* rutile germanium dioxide, W replacing Ge (WGe), q = +2: DFT (PBEsol) radial distance R of the 4 nearest O atoms from W 1.90 Å, d(W–O) for the 5th–6th nearest O atoms 1.93 Å
* ZnInGaO4 (R3m), W on In's site, ordered model, charge +2, 1 unpaired electron: r2SCAN meta-GGA shortest W–O interatomic distance 1.96 Å, bond-stretching force constant k between W and its nearest O neighbor 7.5 eV/Å², 2nd to 3rd shortest W–O interatomic distance 1.98 Å, W–O stretching force constant for the 2nd to 3rd nearest O atoms 6.9 eV/Å², d(W–O) for the 4th–6th nearest O atoms 2.02 Å, W–O stretching force constant for the 4th to 6th nearest O atoms 6.4 eV/Å²